Simulation summary

At the AMSET without the carriers' screening of phonons (r²SCAN's bands fitted to HSE06's, with spin-orbit coupling) level, AgInAl4Te8 (C2) shows a peak n-type thermoelectric power factor S²σ at 600 K along the most favorable axis, from AMSET of 11.5 μW/(cm K²), an electron conductivity σn at 600 K (10¹⁹ electrons/cm³, AMSET) of 102 S/cm and an electron mobility at n = 10¹⁹ cm⁻³ and 600 K (AMSET) of 64 cm²/Vs.
At the AMSET without the carriers' screening of phonons (r²SCAN's bands fitted to HSE06's, with spin-orbit coupling) level, InAsSe (Pnma) shows a peak n-type thermoelectric power factor S²σ at 600 K along the most favorable axis, from AMSET of 26.6 μW/(cm K²), an electron conductivity σn at 600 K (10¹⁹ electrons/cm³, AMSET) of 179 S/cm and an electron mobility at n = 10¹⁹ cm⁻³ and 600 K (AMSET) of 111 cm²/Vs.